DFT results

According to LAK ΔSCF on r²SCAN geometries, a Zn atom (with a share of the trapped electrons; neighbours O at 1.99, 2.00 and 2.04 Å; nearest metal Zn at 2.35 Å; 2.98 Å from the defect) at an O vacancy holding one H (charge -1; as H on metal; the missing O was bonded to 1 In, 2 Ga and 1 Zn; nearest metals Ga at 1.9 Å, Ga at 2.2 Å, In at 2.3 Å, Ga at 2.9 Å and Zn at 3.0 Å) in a-InGaZnO₄ (low density, 4.75 g/cc) (remark: not checked against measurements; a learned potential made the glass; metals trap two of the electrons, and in HSE06 such forms are almost never as stable as charge +1; without the cell's charged background, about 0.2 eV higher per unit of positive charge) has a Zn 2p core-level binding energy shift relative to the Zn average in the defect-free film of -0.18 eV.